With GGA-PBE, we obtain for Eu3O3Br2 (P4/nmm) a theoretical density of 6.16 g/cm3, an energy relative to the most stable decomposition products of -9 meV/atom, an atomisation energy per atom of 4.89 eV/atom and a DOS(EF) of 2.00 per eV per atom.
Calculations on TiOI (Pmmn) with r2SCAN meta-GGA yield a theoretical density of 4.75 g/cm3, an energy relative to the most stable decomposition products of 69 meV/atom and an atomisation energy per atom of 5.05 eV/atom.
With r2SCAN+rVV10, we obtain for BeHF (C2/m) a theoretical density of 1.60 g/cm3 and an atomisation energy per atom of 4.10 eV/atom.
With r2SCAN meta-GGA, we obtain for Pd6CuPb (P4/mmm) a theoretical density of 12.17 g/cm3, an energy relative to the most stable decomposition products of 42 meV/atom, an atomisation energy per atom of 4.06 eV/atom and a DOS(EF) of 0.89 per eV per atom.
With r2SCAN meta-GGA, we obtain for Ce4Co3Ir7B4 (R-3m) a theoretical density of 13.62 g/cm3, an energy relative to the most stable decomposition products of 36 meV/atom, an atomisation energy per atom of 6.47 eV/atom and a DOS(EF) of 0.68 per eV per atom.
Calculations on SrLaNiO4 (I4mm) with GGA-PBE yield a theoretical density of 6.31 g/cm3, an energy relative to the most stable decomposition products of -8 meV/atom, an atomisation energy per atom of 5.64 eV/atom and a DOS(EF) of 0.18 per eV per atom.
Calculations on YZrGe (I4/mmm) with r2SCAN meta-GGA yield a theoretical density of 6.09 g/cm3, an atomisation energy per atom of 5.35 eV/atom and a DOS(EF) of 0.868 per eV per atom.
With r2SCAN meta-GGA, we obtain for ordered KMg0.5Cd0.5Br3 (C2/m) a theoretical density of 3.95 g/cm3, an energy relative to the most stable decomposition products of 15 meV/atom and an atomisation energy per atom of 2.87 eV/atom.